Computed values

We ran HSE06+D3(BJ) on the (100) surface of ordered Zr<sub>0.5</sub>Ti<sub>0.5</sub>O<sub>2</sub> (space group Pmn2<sub>1</sub>, No. 31) (5.8 Å film) and found that its valence band maximum below the vacuum level is 8.63 eV.
We ran vdW-DF-cx on a freestanding sheet of r-boron nitride (space group R3m, No. 160) (4 layers) (remark: doubtful) and found that its valence band maximum below the vacuum level is 5.43 eV.
When the (110) surface of Ga<sub>2</sub>SbBi (space group I-42d, No. 122) (8.9 Å film) is calculated with PBE, the valence band maximum below the vacuum level is 4.31 eV.
We ran PBE on the (100) surface of β-gallium(III) oxide (11.9 Å film) and found that its valence band maximum below the vacuum level is 7.02 eV.